Calculated properties

r2SCAN ΔSCF on r2SCAN+rVV10 geometries predicts that a surface Hf atom (bonded to 3 O and 3 F, and to O of the adsorbate; 2.6 Å below the adsorbate-free surface's top heavy atom) beside intact adsorbed HCOOH on amorphous HfO2 with 6.7 F atoms/nm² (θ = 0.84 nm⁻²) (remark: its lab check passed, but had no case like this; one small patch, and a learned potential made the glass; the surface is metastable, as it has a lower form; its calibration, in a metal, may not carry over; at best metastable, as a reacted form is lower; a bond of the surface opens; less sure for a transition metal in a compound) has a Hf 4f7/2 binding energy (referenced to the vacuum level of the adsorbate-free surface, calibrated to one measured line) of 22.53 eV.
HSE06 on r2SCAN+rVV10 geometries gives zinc- and germanium-codoped wurtzite AlN, with 8.33% and 8.33% of cation sites occupied, respectively (zero stress, one Al40Zn4Ge4N48 SQS supercell, coherent switching path through the planar layered-hexagonal structure) a computed band gap (at the transition state) of 3.68 eV.
HSE06-D3(BJ)//r2SCAN+rVV10 with a ωB97M-V cluster correction predicts that the etch step (*O)2SiF2 + HCl(g) + NH3(g) → (*O)SiClF2 + *OH + NH3(g) (HCl breaking the Si-O back bond, with NH3 as the proton's relay; once the site has reacted with 1 HF) on amorphous SiO2 surface bearing 4.1 OH per square nanometer (cleavage of the 1.61 Å bond of the Si initially coordinated by F at 1.57 and 1.58 Å and O at 1.60 and 1.61 Å, cell area 1.45 nm²) (remark: r2SCAN+rVV10 missed its lab check on barriers; a higher saddle may lie on the way; one patch of a glass that a learned potential made; one site of one small amorphous model; the product is barely a minimum; the saddle covers only a later part of the step; the saddle covers only part of the step; the surface is metastable, as it has a lower form) has a reverse activation barrier with respect to the adsorbed final state of 0.02 eV.
DFT-r2SCAN predicts that Si_Al-B_Al in 2H-AlN (charge +1, C1 symmetry, local vibrational mode: the 4th highest of 4, mostly of atoms other than the defect's B and Si, in a phonon gap) has a fraction of the mode's kinetic energy on an N atom 1.56 Å from the defect's B (larger fraction of 2 such atoms) of 0.35, a fractional contribution to the mode's kinetic energy from the smaller contributor of 2 nitrogen atoms 1.56 Å from the defect's boron of 0.24, a modal KE fraction (N neighbour, 1.55 Å from defect B) of 0.04 and a modal KE fraction (N neighbour, 1.79 Å from defect Si) of 0.02.
r2SCAN+rVV10//rev-vdW-DF2 predicts that the reaction SiH(CH3)3* → SiH(CH3)2* + CH3* on Mo(110) precovered with 2.9 (CH3)3CN per nm² (1.75 nm² cell) (remark: the same calculation in rev-vdW-DF2 missed its lab check on clean surfaces' barriers; only an estimate, as no saddle converged; the clean surface's cell may differ in width) has a transition-state destabilization relative to the clean surface, both energies referenced to the gas (positive = less stable) of 0.29 eV.
BEEF-vdW on rev-vdW-DF2 geometries predicts that an ordered monolayer of the phosphonic acid C6H2F5O3P (R-PO(OH)2 → RPO3H* + H*, R = pentafluorophenyl, H* on a surface anion) on bare rutile SnO2(110) (1.86 molecules per nm², 2 per cell) (remark: this kind of calculation missed its lab check; sensitive to the slab's thickness; such changes were mostly too negative; protons moved, so the layer isn't quite the equation's product) has a surface-dipole contribution to the work function change on coating (vacuum-level step, no band bending) of 0.06 eV.
harmonic transition-state theory on RPBE//rev-vdW-DF2 predicts that the reaction NiCp(NO)* → Ni(Cp)* + NO* on Al/Ni-terminated NiAl(110) precovered with 10.7 H per nm² (simulation cell of 0.94 nm² in the surface plane) (remark: the barrier may be too high, as the path starts above the reactants' lowest state; the layer rearranges into a higher form than its reference, and a lower one may exist; may be too fast, as any rise to the separated fragments isn't counted) has a log10 of the probability of reaction per impinging gas molecule at 300 °C, provided the layer does not block it of -11.8.
HISS gives a Si vacancy with 2 N in place of 2 C beside it near the interface of SiO2 on the polar faces of 4H-SiC (3.2 Å into the 4H-SiC from interface 1, the Si face, (0001), of 4H-SiC against SiO2) (remark: one site in one model; shallow levels aren't counted; a broken-symmetry spin state) a favoured charge state with the Fermi energy at the 4H-SiC VBM of 0.00 e and a stable charge state at the CBM of 4H-SiC of -2 e.
DFT-HSE06 gives Al on Zr's site next to Ga on Zr's site in monoclinic ZrO2 (space group P21/c) (charge -1, spin 1/2, about C1 symmetry, nucleus: Al with 6 O at 1.88 to 2.04 Å, part of the defect, 1.94 Å from the atom with the most spin) (remark: this charge is never the stable one; the isotropic part lacks core polarization) an aluminum-27 A-tensor principal value closest to zero of -21.5 MHz, an aluminum-27 A-tensor principal value ranked second by magnitude of -24.6 MHz and a principal ²⁷Al hyperfine coupling of largest magnitude of -24.8 MHz.
HSE06 on r2SCAN geometries predicts that an O atom (bonded to 4 In; 3.28 Å from the defect) at an O vacancy with one H 4.3 Å away (charge -1; as H on metal; the missing O was bonded to 2 In and 1 Ga; the metals nearest to the vacant site are In at 1.8 Å, In at 2.0 Å, In at 2.2 Å, In at 2.3 Å and In at 3.8 Å) in amorphous In-Ga-O with In:Ga = 2:1 (remark: such values missed their lab check; a learned potential made the glass; it may ionize in a larger cell; metals trap two of the electrons, and in HSE06 such forms are almost never as stable as charge +1; the sign means little, as η is near 1) has a ¹⁷O quadrupolar coupling constant C_Q of 2.89 MHz.
r2SCAN+rVV10 predicts that the reaction Si-OH + H2S → Si-SH + H2O of one molecule with one Si-OH bond in amorphous SiO2 with one OH group per six Si atoms (Si36O75H6 model) (attack at Si in 4-fold O coordination, leaving O attached to 1 H and 1 Si with a bond angle of 119°, at one 1.61 Å bond selected for a low-energy TS) (remark: this method missed its lab check on reaction energies; the glass is a bond-switching model) has a reaction energy ΔE (from the isolated molecule and bare glass, byproduct released as gas, negative if favorable) of 0.63 eV.
rev-vdW-DF2 predicts that I atom transfer from adsorbed SiH3I to the Si-terminated Mo5Si3(110) surface, leaving SiH3* (remark: not checked against measurements) has a reaction energy at infinite separation of the adsorbed species of -1.22 eV.
ωB97X-D3(BJ) predicts that gaseous WO2(GeH2Cl)Cl has a dipole moment of 1.76 D.
rev-vdW-DF2 predicts that the surface reaction CH3OH_ads → CH2OH_ads + H_ads on Ru(10-15) with 8.9 × 10¹⁴ cm⁻² of preadsorbed CO (simulation cell of 1.35 nm² in the surface plane) (remark: the barrier may be too high, as the path starts above the reactants' lowest state; the layer rearranges into a higher form than its reference, and a lower one may exist; the search may have missed a lower arrangement of the layer) has a d(C–H) at the transition state for the bond being cleaved of 1.49 Å, a ν_imag of the transition state (magnitude, slab frozen) of 903 cm⁻¹, a net adsorbate charge at the transition state from Bader analysis of 0.04 e and a ZPVE correction to the forward barrier height of -0.18 eV.
optB88-vdW//rev-vdW-DF2 predicts that SiH3N(CH3)2* splitting into N(CH3)2* and SiH3* on the (111) facet of C54-TiSi2, Si-terminated, with 8.8 Si per nm² preadsorbed (simulation cell of 1.36 nm² in the surface plane) (remark: not checked against measurements) has a reaction energy at infinite separation of the adsorbed species of -0.21 eV.
CCSD(T)//ωB97X-D3(BJ) predicts that gaseous GaMe3(OMe2) (name: (dimethyl ether)trimethylgallium) (remark: not checked against measurements) has an ionisation energy (vertical) of 8.97 eV and an adiabatic IP of 7.84 eV.